* an As vacancy near the interface of Al2O3 on cation-terminated In0.5Ga0.5As(001), 7.9 Å into the In0.5Ga0.5As from interface 1, the upper cation-terminated (001) face of In0.5Ga0.5As against Al2O3: HISS (remark: one site in one model; shallow levels aren't counted) lowest-energy charge state over the entire In0.5Ga0.5As bandgap 1 e
* solution reaction H2O + Si(OH)3(Si(GeH3)2(SiH3)) → Si(OH)4 + SiH(GeH3)2(SiH3) (solvent: water), undissociated molecules at 1 mol/L in pure water, no explicit solvent: DLPNO-CCSD(T)/CBS//B3LYP-D4 plus ωB97M-V/SMD solvation (remark: checked against only a few measurements) reaction free energy at 25 °C -112.3 kJ mol⁻¹
* rhombohedral lanthanum aluminium oxide (R-3c), H interstitial defect, charge -1, Ci symmetry, local vibrational mode: the 3rd highest of 3: HSE06 at r2SCAN's lattice ω_harm (80-site cell, 1 k-point) 1099 cm⁻¹
* amorphous In-Ga-Zn oxide (In:Ga:Zn = 10:1:1), O atom (bonded to 4 In; 2.97 Å from the defect) at an O vacancy (charge +2; the missing O was bonded to 4 In; nearest metals In at 2.2 Å, In at 2.4 Å, In at 2.7 Å, In at 2.8 Å and In at 3.5 Å): LAK on r2SCAN geometries (remark: such values missed their lab check; a learned potential made the glass) ¹⁷O NMR quadrupolar coupling parameter C_Q 4.06 MHz
* near-interfacial O_i defect in an a-HfO2/a-In2O3 stack, 1.1 Å into the amorphous In2O3 from interface 2, bonded to 2 In + 1 O at charge +2, bonded to 1 Hf + 3 In at charge -2: HSE (remark: one site in one model; shallow levels aren't counted; includes a wider rearrangement of the stack; the defect moves or rebonds away from this site; its depth differs with its charge) equilibrium trap charge state with EF at Ev of a-In2O3 2 e, thermodynamically stable charge state for EF at the a-In2O3 CBM -2 e
* In–O bond cleavage in In(OH)2(H2O)-OIn(OH)2(H2O) (a cluster model of In2O3) by HCl in aqueous solution, 3 further explicit waters, etchant at 1 mol/L, its parts already together, a path on which the metal first binds the new group: ωB97M-V/SMD//B3LYP-D4 (remark: this method missed its lab check; includes the metal's uptake of water; the metal may hold too few waters; forms with a further bridge, which can be much lower, were left out) second-step (In–O bond scission) transition-state electronic energy relative to the reactants at infinite separation -156.0 kJ mol⁻¹
* amorphous 1:3:6 indium-gallium-zinc oxide, Zn atom (bonded to 4 O; 3.53 Å from the defect) at an O vacancy holding two H (charge +2; as one H on metal and a hydroxyl; the missing O was bonded to 1 Ga and 3 Zn; nearest metals Ga at 1.6 Å, Zn at 2.1 Å, Zn at 2.1 Å, Zn at 2.6 Å and In at 3.4 Å): r²SCAN (remark: such values missed their lab check; a learned potential made the glass; the sign means little, as η is near 1) C_Q(⁶⁷Zn) 12.0 MHz, EFG asymmetry parameter η 0.95
* Ni(iPr-amd)2 adsorbed on Al/Ni-terminated NiAl(110) precovered with 8.5 H per nm², 1.64 nm² cell, iPr-amd: N,N'-diisopropylacetamidinate: RPBE//rev-vdW-DF2 (remark: the same calculation in rev-vdW-DF2 missed its lab check on clean surfaces) adsorption energy (negative values indicate binding) 1.74 eV, shift in adsorption energy vs. the clean surface (positive if weaker) 0.75 eV
* 3C-carborundum (F-43m), substitutional Mg impurity at the Si site, 3C polytype, charge 0, spin 1, about C3v symmetry, nucleus: Si with 4 C at 1.86 to 1.89 Å, 1.86 Å from the atom with the most spin, mean of 6 alike: DD-PBE0 on HSE06 geometries (remark: the isotropic part lacks core polarization) ²⁹Si Fermi contact term 9.84 MHz, ²⁹Si anisotropic hyperfine parameter b (with A∥ = a + 2b) -0.61 MHz
* clean α-Al2O3(0001), C atom (bonded to 3 H and N; C-N 1.49 Å; one of 2 alike) of intact adsorbed Ta(NMe2)5, coverage 0.73 per nm²: HSE06 ΔSCF on r2SCAN+rVV10 geometries (remark: not checked against measurements; partly dissociated, with a bond stretched by over 18%; at best metastable, as a reacted form is lower) ΔEb C 1s relative to C bonded to 3 H and N in PDMAT vapor -0.29 eV
* adsorbate-free Ru (0001) facet, C atom (bonded to 2 H, O and C; one of 4 alike) of intact adsorbed Hf(OEt)4, coverage 0.63 per nm²: r2SCAN ΔSCF on r2SCAN+rVV10 geometries (remark: not checked against measurements) core-level C 1s binding-energy shift (relative to C bonded to 2 H, O and C in gaseous Hf(OEt)4, after adding the adsorbate-free surface's work function) -0.97 eV, initial-state part of the C 1s shift (relative to C bonded to 2 H, O and C in gaseous Hf(OEt)4, after adding the adsorbate-free surface's work function) 1.26 eV, final-state (screening) part of the C 1s shift (relative to C bonded to 2 H, O and C in gaseous Hf(OEt)4, after adding the adsorbate-free surface's work function) -2.23 eV
* Li-for-W substitution in amorphous W50Si20N30, mean over sites: r²SCAN (remark: not checked against measurements; a learned potential made the glass) substitution energy relative to bulk Li and bulk W -0.17 eV
* gaseous Ga(NH2)(NHtBu)2⁻, doublet, anion of: amidobis(tert-butylamido)gallium: ωB97X-D3(BJ) (remark: the ion is at best metastable) shortest Ga–N bond length (central atom to ligand) 1.932 Å, maximum centre-to-ligand Ga–N distance 1.944 Å, smallest nitrogen–gallium–nitrogen angle 103 °, largest N–Ga–N bond angle 114 °
* substitutional Nb atom in the topmost atomic layer of the stepped Mo(321) surface: rev-vdW-DF2 signed vertical distance of Nb above the clean slab's top atoms 0.12 Å, deviation of the niobium atom from the regular lattice position 0.12 Å, shortest d(Nb–Mo) 2.63 Å, partial charge on Nb from Bader analysis 0.32 e, max. host atom displacement 0.02 Å
* fluorinated m-HfO2(-111) at a coverage of 18.3 F atoms nm⁻², surface Hf atom (bonded to 4 F and 4 O; 2.3 Å below the adsorbate-free surface's top heavy atom) beside intact adsorbed N2H4, coverage 0.76 per nm²: PBEsol ΔSCF on r2SCAN+rVV10 geometries (remark: its lab check passed, but had no case like this; the surface is metastable, as it has a lower form; a bond of the surface opens; less sure for a transition metal in a compound) binding energy offset of the hafnium 4f7/2 photoemission peak from the substrate's own peak 0.89 eV
* hydroxylated (101) face of α-cristobalite SiO2 with 4.9 OH nm⁻² present as single silanols, band of the torsion of OH bonded to Hf (one mode per cell) at the reacting site before the step Hf-O-H* + AlMe3 → Hf-O-AlMe2* + CH4 (earlier: HfCl4 binds at O-H and loses Cl as HCl, then H2O replaces the grafted group's Cl with OH, releasing HCl (three times)), 1.6 nm² cell: r2SCAN+rVV10 (remark: less sure, as it couples to atoms that were held) proportion of the band due to the named motion 76 %
* CH3CHO(ads) → CH3CO(ads) + H(ads) on the Pt(111) surface: harmonic transition-state theory on RPBE//rev-vdW-DF2 (remark: the reactant is unbound in this method, so this means little) log10 kf(200 °C) in s⁻¹ 13.0, log10 kf(300 °C) in s⁻¹ 13.1, log10 kf(400 °C) in s⁻¹ 13.1
* β-Si3N4(0001) slab terminated by 6.0 OH and 6.0 NH per square nanometer of surface, N atom (in C10H31N5Ta, which has no bond to the surface; bonded to H, 2 C and Ta; donating an H bond to O) of reacted Ta(NMe2)5 (turned into C10H31N5Ta (with H from the slab, with no bond to the surface)), coverage 0.67 per nm²: r2SCAN ΔSCF on r2SCAN+rVV10 geometries (remark: its lab check passed, but had no case like this; the surface is metastable, as it has a lower form; other products may be lower) N 1s core ionization energy (relative to the vacuum level of the surface with no adsorbate, calibrated using one experimental peak) 405.15 eV, binding energy offset of the nitrogen 1s photoemission peak from the substrate's own peak 2.32 eV, N 1s CLS in the initial-state approximation, relative to the substrate peak 1.65 eV, final-state term of ΔEB(N 1s) relative to the substrate peak 0.67 eV
* amorphous In-Ga-O with In:Ga = 2:1, O atom (neighbours Ga at 2.07 Å (which has 5 O), In at 2.15 Å (6 O), In at 2.23 Å (5 O), In at 2.30 Å (6 O)), defect-free, quenched sample 5, 1 eV broadening, energy scale calibrated to ZnO's measured peak: LAK with a full core hole on r2SCAN geometries (remark: such values missed their lab check; a learned potential made the glass) rising-edge energy at 0.25 Mb in the O K-edge absorption spectrum 531.82 eV, normalized first moment of the O K-edge XAS spectrum over 528–548 eV 538.16 eV, location of the 1st of 2 maxima in the O K-edge absorption cross-section 533.9 eV, E_peak (O K-edge XAS, 2nd of 2 peaks) 539.4 eV
* O_i in a-In-Ga-Zn-O (In:Ga:Zn = 3:2:1), at a site where it rests at charge 0 as a peroxide ion, with O bonded to Ga at 1.88 Å, In at 2.26 Å, and O bonded to In at 2.10 Å, In at 2.24 Å, Fermi level at the conduction band minimum, against ½O2: HSE06 (relaxed in HSE06) (remark: a learned potential made the glass; not checked against measurements, and a related check on crystals missed; one site in one model) E_f (q = 0) 0.80 eV, E_f (q = -1) 0.48 eV, E_f (q = -2) -1.00 eV
* RuO2 (P42/mnm), interstitial S, most stable site, S next to 3 O, host Ru displaced off the lattice sites, S taken from S2 gas: PBEsol on rescaled r2SCAN geometries (remark: not checked against measurements; run without spin, though r2SCAN would give the crystal moments) solution energy E_sol excluding zero-point energy 3.00 eV, solution energy E_sol with r²SCAN ZPE 3.10 eV
* amorphous In-Ga oxide (In:Ga = 1:2), Ga atom (bonded to 5 O; 2.41 Å from the defect) at an O vacancy (charge +2; the missing O was bonded to 2 In and 2 Ga; nearest metals In at 2.0 Å, Ga at 2.3 Å, Ga at 2.4 Å, In at 2.5 Å and In at 3.5 Å): r²SCAN (remark: such values missed their lab check; a learned potential made the glass) C_Q (e²qQ/h) of ⁷¹Ga 17.5 MHz, EFG asymmetry parameter η 0.59
* Rh(100) bearing an acac adlayer, 1.82 nm² cell, acac: acetylacetonate: r2SCAN+rVV10//rev-vdW-DF2 (remark: not checked against measurements) coverage-dependent average formation energy per adsorbate, θ = 3.9 nm⁻², relative to CH4, H2O and H2 in the gas phase 4.93 eV, coverage-dependent average formation energy per adsorbate, θ = 4.4 nm⁻², relative to CH4, H2O and H2 in the gas phase 5.27 eV, coverage-dependent average formation energy per adsorbate, θ = 5.0 nm⁻², relative to CH4, H2O and H2 in the gas phase 5.48 eV
* titanium monosilicide (TiSi) (Pnma), substitutional Rh impurity at the Si site, rich limits set by the pure elements or spontaneous vacancies, ignoring other compounds: RPBE on r2SCAN geometries (remark: not checked against measurements) Rh impurity formation energy in the Ti-rich limit, referenced to bulk Rh -0.64 eV, Rh impurity formation energy in the Si-rich limit, referenced to bulk Rh 0.84 eV